DFT results

At the r2SCAN+rVV10 level, tetragonal Zn<sub>3</sub>SiAs<sub>4</sub> (I-42m, no. 121) shows a volumetric mass density of 5.06 g/cc, an E<sub>compound</sub> − E<sub>competing</sub> phases of 99 meV/atom, an E<sub>coh</sub> of 2.90 eV per atom and a density of states at the Fermi level of 0.49 per eV per atom. According to r2SCAN+rVV10, the (201) facet of orthorhombic Cd<sub>5</sub>Si<sub>2</sub>As<sub>6</sub> (P2<sub>1</sub>2<sub>1</sub>2<sub>1</sub>, no. 19) (remark: perhaps lowered by a distortion) has a surface energy of 0.52 J m-2. At the r²SCAN level, the (01-12) surface of Zr2CoNiGeSb (R3m) (no spin) (remark: may be polar) shows a surface energy of 1.96 J m-2. At the r²SCAN level, rhombohedral TiNbCN (R3m, no. 160) shows a volumetric mass density of 6.64 g/cc, an E<sub>coh</sub> of 7.10 eV per atom and a density of states at the Fermi level of 0.335 per eV per atom. According to r²SCAN, the (001) facet of monoclinic Sc<sub>5</sub>TiB<sub>8</sub>O<sub>2</sub> (P2/m, no. 10) has an electron work function of 4.21 eV. At the HSE06 level, BaIn2P2 (P63/mmc) (carriers: holes) shows a smallest eigenvalue of the HSE06 hole effective mass tensor of 0.08 m_e, a HSE06 hole effective mass along the heaviest direction of 0.44 m_e, an assured hole density-of-states effective mass (HSE06) of 0.23 m_e, a hole Fermi surface complexity factor (HSE06) of 1.5, an assured hole Fermi surface complexity factor (HSE06) of 1.5 and a minimum vertical separation between the two highest valence bands near the VBM (HSE06) of 1.17 eV. According to r²SCAN, cubic MgTiRuSi (F-43m, no. 216) has a mean atomic volume of 14.2 Å^3/atom. At the Eliashberg theory (on r2SCAN's linear response, with PBEsol's spin-orbit correction) level, kagome CsTi<sub>3</sub>Bi<sub>5</sub> shows a Sommerfeld coefficient γ (r2SCAN, SOC-corrected where applicable) of 16.28 mJ/(mol K²), an anisotropic Eliashberg Tc with the r2SCAN functional (incl. SOC correction, if any) of 0.7 K, an EPC constant λ of 0.45, an isotropic Eliashberg T<sub>c</sub> of 0.4 K, a London magnetic penetration depth of the defect-free crystal (r2SCAN plus any SOC correction) of 69 nm and an intrinsic coherence length ξ<sub>0</sub> (r²SCAN, SOC-corrected where applicable) of 1144 nm.